lithium palladium iron oxide (LiPd<sub>2</sub>FeO<sub>4</sub>) (space group C2/m, No. 12), +3% biaxial strain in the (010) plane | DFT-PBE | density of states within about 0.2 eV of the Fermi energy: 0.466 states/eV per atom | near-E<sub>F</sub> spin polarization: -20.98 % | largest atomic spin magnetic moment: 1.942 Bohr magnetons | total energy per atom referenced to zero strain: 18.81 meV/atom | average in-plane stress (tensile positive): 9.289 GPa
B-phase VO<sub>2</sub> | DFT-PBEsol | density of states within about 0.4 eV of the Fermi energy: 0.431 states/eV per atom | near-E<sub>F</sub> spin polarization: 82.04 % | largest atomic spin magnetic moment: 0.789 Bohr magnetons
Hf3Ta3Al2C4 (space group P3m1) | MACE-MPA-0 (machine-learned potential) | Hill-averaged shear modulus G<sub>H</sub>: 118.3 GPa | Hill-averaged Young's modulus: 293.6 GPa | C<sub>11</sub>: 378.6 GPa | C<sub>12</sub>: 112.1 GPa | C<sub>13</sub>: 110.5 GPa | C<sub>33</sub>: 288.6 GPa
ZrTe2 (space group P-3m1), +1% biaxial strain in the (0001) plane | PBE+D3(BJ) | density of states within about 0.2 eV of the Fermi energy: 0.326 states/eV per atom | average Fermi velocity: 5.144 10⁵ m/s | total energy per atom referenced to zero strain: 1.301 meV/atom | average in-plane stress (tensile positive): 0.829 GPa